Within MACE-MPA-0 (machine-learned potential), Ni3SnN in Pm-3m (+1.5% biaxial strain in the (111) plane) (remark: without LO-TO splitting) is found to have a top zone-centre optical mode of 400 cm⁻¹.

B4N3As in P3m1 (under biaxial strain of +1.2% in the (0001) plane) was studied in r2SCAN meta-GGA (remark: doubtful), where its E(ε) − E(0) equals 2.558 meV/atom.

Within MACE-MPA-0 (machine-learned potential), Mg3ZnSi2O8 in Cm (uniaxial strain ε = +3% along [001]) (remark: without LO-TO splitting) is found to have a top zone-centre optical mode of 774 cm⁻¹.

Within HSE06 hybrid DFT, La2Zr2BiPb in Imma is found to have a ΔEf of -0.6 eV/atom.

Within DFT (PBEsol), Rh3CoGa2 in P2/m (remark: doubtful: it relaxed to a cell whose proportions differ from the given one's by over 8%) is found to have a ΔEf of -0.4 eV/atom.

Within PET-MAD-S 1.6 (machine-learned potential), Mg2Ge3S3Se2 in R-3m is found to have a volume per atom of 20 A^3/atom.

BaIr in P63/mmc was studied in WC, where its mean density of states in a window of roughly ±0.2 eV centred on EF equals 0.422 states/eV per atom and its average vF equals 6.858 10⁵ m/s.

Within DFT-LDA, GaAl3N2P2 in Pm (+4.5% uniaxial strain along [001]) is found to have an E(ε) − E(0) of 15.29 meV/atom and a uniaxial stress (+ tensile, − compressive) of 7.615 GPa.

Within LC-ωPBE, PbS2 in Pnnm (using the PbSe2 cell parameters) is found to have a calculated minimum direct band gap of 6.033 eV.

Within HSE06 hybrid DFT, TaNbCo4Al6 in I4/mmm is found to have a volume per atom of 13 A^3/atom.

Within AM05, LuAsTe in P4/nmm is found to have a calculated energy gap of 0.0 eV.

YSc2AlO6 in R3 was studied in TASK, where its effective mass of electrons equals 2.31 m_0.